compound, case, method, smallest Pt-Pt separation within the cluster [Å], nearest-neighbour distance to surface Al [Å], overall charge state of the cluster from Bader charge analysis [e], sum of the Hirshfeld spin moments of the cluster atoms [μB], cluster–substrate binding energy excluding the relaxation of the detached cluster (positive = bound) [eV]
Pt_5 on clean NiAl(110), minimum-energy piled-up or vertical arrangement, r2SCAN+rVV10, 2.57, 2.39, -4.27, 0.0, 14.96